Simulation summary

rock-salt Zn0.67Mg0.33O with 8.33% La substitution and 4.17% compensating cation vacancies (both per cation site), stress-free, one quasi-random Zn26Mg16La4O48 cell
functional: LDA
remark: not checked against measurements
a-axis length: 4.303 Å

clean (110) facet of NiAl, ordered monolayer of the alcohol C12H26O (R-OH → RO* + ½ H2, R = dodecyl)
functional: rev-vdW-DF2
remark: not checked against measurements; a small difference, which magnifies errors
reaction energy ΔEr per molecule inserted into the monolayer (from 3.46 to 4.33 molecules/nm², negative if downhill): -2.3 eV

Si3N4 on polar-face Al0.25Ga0.75N, N atom (bonded to 2 Al at 1.76 to 1.83 Å and 1 Ga at 1.89 Å; 2.8 Å from the defect's centre; 1.2 Å into the Al0.25Ga0.75N from the interface at the N face (000-1) of Al0.25Ga0.75N) at an N vacancy (charge +3; 3.3 Å into the Al0.25Ga0.75N from the interface at the N face (000-1) of Al0.25Ga0.75N) in a stack
functional: PBEsol ΔSCF on HSE06 geometries
remark: atoms' shifts narrowly missed their lab check; one small model of the interface
total N 1s BE shift minus its initial-state part (ref. mean line inside defect-free Al0.25Ga0.75N): -0.10 eV

gas-phase reaction MoH2Cp2 + Si(NH2)(OSiH3)3 → MoH2(NH2)Cp + Si(OSiH3)3(cyclo[CHCHCHCHCH]), second reactant: a molecular model of an amino group on oxide; surface modeled: silicon oxynitride
functional: PW6B95-D3(BJ)//ωB97X-D3(BJ)
remark: not checked against measurements; the saddle lies below the separated products; another of the model's groups binds in the highest saddle, which may lie too low; part of the path wasn't followed, so the barrier may be higher
activation enthalpy ΔH‡ at 298 K relative to separated reactants (singlet pathway): 216.2 kJ mol⁻¹

pristine Ru(0001), band of the symmetric Ru-C stretch of CH3 bonded to three Ru (one mode per cell) at the reacting site before the step Me* + H* → CH4 (earlier: CH4 dissociates at a bond to H), 1.0 nm² cell
functional: PBEsol
average bond length for the stretching mode: 2.236 Å

P-4m2 InAlP2 doped with 1.4×10²¹ cm⁻³ Zn (12.5% of the Al sites), ordered alloy, periodic array of neutral dopants, at the undoped r2SCAN lattice, no spin-orbit coupling
functional: LAK on r²SCAN geometries
remark: the same calculation in HSE06 missed its lab check
c-axis optical mass m*_opt (undoped host, rigid bands, same hole concentration): 0.758 mₑ
hole optical effective mass perpendicular to c from the rigid bands of the pristine host at equal carrier density: 0.720 mₑ

titanium diboride [P6/mmm], AlB2-type structure, in tension along [0001], other stresses relaxed
functional: RPBE
true tensile stress σ at ε = 1%: 3.99 GPa
true tensile stress σ at ε = 2.5%: 9.69 GPa
true tensile stress σ at ε = 5%: 18.5 GPa
true tensile stress σ at ε = 7.5%: 26.3 GPa
true tensile stress σ at ε = 10%: 33.1 GPa
true tensile stress σ at ε = 12.5%: 39.0 GPa

β-Si3N4(0001) functionalized with 6.0 NH2 and 6.0 NH per square nanometer, reaction N-SiHCl2* + N → N-SiCl2* + NH (hydrogen abstraction by a radical; following N-H* + SiHCl3 → N-SiHCl2* + HCl; the grafted Si is bonded to one NH of the surface), 1.50 nm² cell
functional: HSE06-D3(BJ)//r²SCAN+rVV10
theoretical HOMO–LUMO gap of the thin slab before reaction (including surface states): 4.51 eV
pre-reaction HOMO level of the slab relative to E_vac: -5.45 eV
pre-reaction slab LUMO (vs. vacuum): -0.94 eV
theoretical electronic gap of the thin slab model with its surface states in the TS structure: 2.44 eV
theoretical thin-slab band gap including surface states after the reaction and removal of any gaseous product: 2.57 eV
highest occupied level of the slab relative to the vacuum level after the reaction and removal of any gaseous product: -5.53 eV

N on O's site near the interface of Al2O3 on Al0.25Ga0.75N(0001), 1.0 Å into the amorphous Al2O3 from interface 1, the Ga face, (0001), of Al0.25Ga0.75N against Al2O3, at a site bonded to 2 Al + 1 Ga
functional: HSE06
remark: one site in one model
net spin moment of the cell at charge +1: 0.00 Bohr magnetons
distance from the N atom to its nearest bonded neighbor, O, in the +1 charge state: 1.488 Å
atomic charge of N in the intrinsic atomic orbital basis, charge state +1: -0.59 e

ferroelectric o-phase (Pca21) Hf0.5Zr0.5O2 (001) layer between two grounded W (110) contacts, 8 cation planes thick, ordered alloy, bcc W strained to fit the film, abrupt single-domain model, polarization counted from cubic fluorite, with Zr in place of all the outermost cations at its top interface, polarized toward the top interface, planes counted from the interface that the polarization points away from
functional: r²SCAN+rVV10
remark: not checked against measurements
PDOS of cation plane 7 at the Fermi level: 0.0078 per eV per cation
PDOS of cation plane 8 at the Fermi level: 0.19 per eV per cation

gaseous TaH2(GeH3)Cp2
functional: ωB97X-D3(BJ)
μ: 5.37 D

amorphous As2Se3, reaction As-Se + HF → As-F + H-Se of one molecule with one As-Se bond, at one 2.4 Å bond picked as typical, with the attacked As bonded to 3 Se, and the leaving Se to 2 As at an angle of 106° to the bond
functional: PBE0-D3(BJ) on r²SCAN+rVV10 geometries
remark: not checked against measurements; a learned potential made the glass
energy of the molecular precursor state relative to the gas-phase molecule plus the empty glass: -0.25 eV

monoclinic hafnium oxide [P21/c], (Ca_Hf + H_i) complex, net spin 1 μB at charge -2 and 0 μB at charge -3, in a metastable form at charge -2
functional: r²SCAN + one-dimensional multiphonon theory with HSE06 coupling
remark: one charge is never the lowest (negative U); the pair isn't bound at some charges; depends on where the coupling is taken; such values missed their lab check badly, and real capture can be far faster
direct multiphonon electron capture cross-section at room temperature, charge state -2: 1.8e-18 cm²

a-Ga-Zn-O (cation ratio Ga:Zn = 5:1), Ga atom (bonded to 4 O; 3.81 Å from the defect) at interstitial H (charge -1; as H on metal; nearest metals Ga at 1.5 Å, Zn at 2.1 Å, Ga at 2.5 Å, Ga at 2.8 Å and Ga at 2.9 Å)
functional: r²SCAN
remark: not checked against measurements; a learned potential made the glass; usually not the lowest form at this charge; without the cell's charged background, about 0.2 eV higher per unit of positive charge; with the core hole its sign may differ
Ga 1s binding energy shift without final-state effects, relative to the Ga average in the defect-free film: -0.29 eV
initial-state chemical shift of the Ga 1s XPS binding energy from the same atom's defect-free value: 0.05 eV

α-cristobalite SiO2 cut along the (101) plane and hydroxylated to 4.9 Q³ Si–OH groups per nm², etch step (*O)SiF(CH3)2 + H2O(g) → *OH + SiF(CH3)2(OH)(g) (H2O breaking the last Si-O back bond), 1.63 nm² cell
functional: HSE06-D3(BJ)//r²SCAN+rVV10 with a ωB97M-V cluster correction
remark: not checked against measurements
adsorption energy of the pre-reaction complex (negative if exothermic): -0.65 eV
overall reaction energy (isolated reactants to isolated products): 0.52 eV
relative energy of the adsorbed product state (separated reactants = 0): -0.30 eV
E_des of the gaseous product: 0.82 eV

hydroxylated Al2O3(0001) of the α phase, with 15.3 bridging OH groups per nm², reaction O-TiCl3* + H2O → O-TiCl2(OH)* + HCl (co-reactant's ligand exchange; following O-H* + TiCl4 → O-TiCl3* + HCl; the grafted Ti is bonded to one O and two OH of the surface), 1.37 nm² cell
functional: HSE06-D3(BJ)//r²SCAN+rVV10
theoretical HOMO–LUMO gap of the thin slab before reaction (including surface states): 4.16 eV
pre-reaction HOMO level of the slab relative to E_vac: -7.84 eV
pre-reaction slab LUMO (vs. vacuum): -3.68 eV
theoretical thin-slab band gap including surface states after the reaction and removal of any gaseous product: 4.63 eV
highest occupied level of the slab relative to the vacuum level after the reaction and removal of any gaseous product: -7.46 eV
lowest unoccupied orbital energy of the slab on the vacuum scale after the step, once any gaseous product has left: -2.82 eV